Simulation summary

[transition-state theory on HSE06-D3(BJ)//r²SCAN+rVV10] amorphous Si3N4 with 4.3 NH2 and 4.3 NH per nm², reaction [C5H7O2]* + Ru(C6H6)(chd) → [C5H7O2]Ru(C6H6)* + chd (Ru(C6H6)(chd) = (benzene)(1,3-cyclohexadiene)ruthenium) at a full inhibitor layer of acetylacetone (enol) (bound by Hacac + NH2* → C5H7O2* + NH3; 3.4 per nm²), 1.16 nm² cell, gas at 10 Pa (remark: not checked against measurements; from a constrained structure, not a true saddle; its edge-sharing tetrahedra may be unusually reactive; one patch of a glass that a learned potential made; the products lie above the transition state; the slab has a lower form; with estimated vibrations): Arrhenius activation energy of the reaction from the adsorbed state at 250 °C = 2.97 eV, log k (base 10, k in s⁻¹) for the surface reaction from the adsorbed state at 250 °C = -15.4, log10 of the reactive sticking coefficient at 250 °C = -30.0
[transition-state theory on ωB97M-V//r²SCAN+rVV10] methylated amorphous SiO2 (a model of SiOCH), with 2.8 Si-CH3 and 1.4 OH per nm², reaction O-H* + HfCl4 → O-HfCl3* + HCl at a full inhibitor layer of acetic acid (bound by AcOH + OH* → C2H3O2* + H2O; 0.7 per nm²), 1.45 nm² cell, gas at 10 Pa (remark: not checked against measurements; one patch of a glass that a learned potential made; the slab may have a lower form; with estimated vibrations): Arrhenius activation energy of the reaction from the adsorbed state at 250 °C = 1.32 eV, log k (base 10, k in s⁻¹) for the surface reaction from the adsorbed state at 250 °C = 0.4, lg(k_rev/s⁻¹), T = 250 °C = 9.0, Arrhenius activation energy for product desorption into the gas phase at 250 °C = 0.15 eV, log10[k_des(product) (s⁻¹)] at 250 °C = 12.5, log10 of the reactive sticking coefficient at 250 °C = -6.6